Simulation summary

When C5FeSe5 (C2/c) (under biaxial strain of -1% in the (100) plane) is calculated with r²SCAN, the theoretical band gap is 1.72 eV.
We ran PBEsol+DMFT on Cr3Pd (Pm-3n) and found that its theoretical band gap is 0.00 eV.
We ran SCAN0 on TlGaSSe (P63mc) (+1.2% uniaxial strain parallel to [11-20]) and found that its theoretical band gap is 1.67 eV.
When AlCo2 (Fd-3m) is calculated with PBEsol+DMFT, the theoretical band gap is 0.00 eV.
We ran HISS+SOC on ordered CdSnSe1.5Te0.5 (Amm2) and found that its theoretical band gap is 0.00 eV.
We ran LDA on Fe12NiPd3 (Pm-3m) and found that its theoretical band gap is 0.00 eV.
We ran HSE06 on NbZn2Al (P4/mmm) and found that its theoretical band gap is 0.00 eV.
We ran r²SCAN on In2Se (indium(I) selenide) (Fmm2) and found that its theoretical band gap is 0.00 eV.
When C4I4S3 (P-1) is calculated with HSE06+D3(BJ), the theoretical band gap is 1.64 eV.
We ran HSE06 on In2GaSbAs4 (I-42m) (fixed In2GaAlAs4 cell) and found that its theoretical band gap is 0.00 eV.
We ran HLE17 on orthorhombic zinc germanium nitride (Pna21) and found that its theoretical band gap is 2.50 eV. Experimentally, ZnGeN2 (Pna21) has a band gap of 3.2 eV.
When Hf3TaS2Te5Se (Pm) (+3% (010) biaxial strain, out-of-plane dimension fixed) is calculated with r²SCAN, the theoretical band gap is 0.00 eV.
We ran TASK on antiperovskite Co3CuN and found that its theoretical band gap is 0.00 eV.
When Mn5Ni (Pmmm) is calculated with PBEsol, the theoretical band gap is 0.00 eV.
We ran PBEsol on Ta2Mo9 (C2/m) (shear strain of +1.5% between the [001] and [010] directions) and found that its theoretical band gap is 0.00 eV.
We ran optB88-vdW on ZnSnGePAs (P1) (+1% biaxial strain in the (001) plane) and found that its theoretical band gap is 0.00 eV.